formula  space group  theory  result
Ba3Zn9Al2  Immm, No. 71  r2SCAN meta-GGA  dip position in the reflection spectrum 490 nm; reflectivity at the dip 58 %
Rb3U3SnSe8  R-3m, No. 166  r²SCAN+rVV10  magnetization 0.16 T; spin polarization P at the Fermi energy 100 %
tetragonal NaTaO3  P4/mbm, No. 127  r2SCAN meta-GGA  magnitude of the Ta quadrupole coupling constant 43.1 MHz; Ta NQR frequency ν_NQR (highest line) 9.24 MHz
SrScAu2  Fm-3m, No. 225  r2SCAN meta-GGA  volume-normalised absorption cross-section of a small spherical particle in water over 400–700 nm 29 μm²/μm³; volume-normalised absorption cross-section of a small spherical particle in water over 700–1350 nm 8.6 μm²/μm³
ZrIrPdIn  F-43m, No. 216  r2SCAN meta-GGA  unscreened Drude plasma energy 4.53 eV; lowest plasmon frequency 13.20 eV; fraction of incident sunlight absorbed by an opaque specimen 46 %; visible light transmittance of a 10 nm film 34 %; avg. Im ε_inter for λ from 800 to 2500 nm 34
La2AuAl7  P-4m2  r2SCAN meta-GGA  volume-normalised absorption cross-section of a small spherical particle in water over 400–700 nm 12 μm²/μm³; volume-normalised absorption cross-section of a small spherical particle in water over 700–1350 nm 3.7 μm²/μm³
Sr2RhO4  I4/mmm, No. 139  r2SCAN meta-GGA  Sr 4d PDOS at EF (states/eV/Sr atom) 0.037; Rh 4d PDOS at EF (states/eV/Rh atom) 1.16; O 2p PDOS at EF (states/eV/O atom) 0.20
YHfNi2Al4  Amm2, No. 38  r2SCAN meta-GGA  L* (CIELAB colour) 79; a* -1; color parameter b* 5; CIELAB chroma C* 5
chalcopyrite TlCuSe2  -  r2SCAN meta-GGA  dip position in the reflection spectrum 400 nm; reflectivity at the dip 16 %
Pt9Cu2In  P4/mmm, No. 123  r2SCAN meta-GGA  DOS(EF) 0.82 per eV per atom
Mg3SeO6  R-3  r2SCAN meta-GGA  electron density-of-states effective mass 0.56 m_0; effective density of states in the conduction band at 300 K 1e+19 per cm³; energy difference between the first and second conduction bands 0.96 eV; effective mass of a hole (m*h) 6.4 m_0; mdh* 13 m_0; effective density of states in the valence band at 300 K 1.2e+21 per cm³
SrVRuAs2  I-4m2, No. 119  r2SCAN meta-GGA  worst-axis ρ0λ 95.1 ×10⁻¹⁶ Ω m²
Hg3H2As2O8  C2/c, No. 15  r²SCAN+rVV10  bulk elastic modulus 51 GPa
C2H10N2O6P2Zn2  P21/c  r²SCAN+rVV10  mean Bader effective charge QB of N -1.20 e; mean Bader effective charge QB of H 0.08 e; mean Bader effective charge QB of Zn 1.36 e; mean Bader effective charge QB of C 0.33 e; mean Bader effective charge QB of P 3.67 e; mean Bader effective charge QB of O -1.53 e
Ca6Pd5Sn  Immm, No. 71  r2SCAN meta-GGA  shear elastic modulus 15.1 GPa; elastic modulus (E) 41.8 GPa; Poisson's coefficient ν 0.38; density 5.47 g/cm3; bulk modulus under hydrostatic loading 57.2 GPa; AU 4.5
Pd4Au3Al2  C2/m, No. 12  r2SCAN meta-GGA  avg. Im ε_inter for λ from 800 to 2500 nm 29
Rb4TeSe  P4/mmm, No. 123  r²SCAN+rVV10  Vzz(Rb) 0.89 ×10²¹ V/m²; Rb quadrupolar asymmetry parameter ηQ 0.92; magnitude of the Rb quadrupole coupling constant 2.87 MHz; Rb NQR frequency ν_NQR (highest line) 1.62 MHz; Vzz(Te) 2.04 ×10²¹ V/m²; Te quadrupolar asymmetry parameter ηQ 0.00
Co3Rh2  Immm, No. 71  r2SCAN meta-GGA  imaginary part of the dielectric constant due to interband transitions at 0.5 eV 100; imaginary part of the dielectric constant due to interband transitions at 0.75 eV 51; imaginary part of the dielectric constant due to interband transitions at 1 eV 36; imaginary part of the dielectric constant due to interband transitions at 1.25 eV 36; imaginary part of the dielectric constant due to interband transitions at 1.5 eV 33; imaginary part of the dielectric constant due to interband transitions at 2 eV 30
LaOsN3  P21/c, No. 14  r2SCAN meta-GGA  ⟨V_Bader⟩(La) 19.6 Å3; ⟨V_Bader⟩(Os) 16.1 Å3; ⟨V_Bader⟩(N) 16.0 Å3
Rh2SiBi  Pmc21  r2SCAN meta-GGA  calculated bandgap energy 0.0 eV
FeTi6N4  Cmcm  r2SCAN meta-GGA  shear elastic modulus 156 GPa; elastic modulus (E) 385 GPa; Poisson's coefficient ν 0.24; density 5.56 g/cm3; bulk modulus under hydrostatic loading 243 GPa; AU 0.04
AlNbO4  C2/m, No. 12  r2SCAN meta-GGA  electron effective mass along [010] 1.1 m_0; conduction-band effective mass at 10° from the a axis 2.4 m_0; electron effective mass at 10° from the normal to the ab plane 9.9 m_0
NiInSn3  C2/m, No. 12  r2SCAN meta-GGA  elastic modulus c11 101 GPa; elastic modulus c12 41.7 GPa; elastic modulus c13 57.5 GPa; elastic modulus c22 127 GPa; elastic modulus c23 35.8 GPa; elastic modulus c33 116 GPa
LuBr2Cl  C2/m  r²SCAN+rVV10 shifted to the HSE06 gap  long-wavelength refractive index 1.84; ion-clamped dielectric constant 3.38; real part of the complex refractive index at 589 nm 1.88; long-wavelength birefringence 0.048; birefringence at 589 nm 0.054; Abbe value 33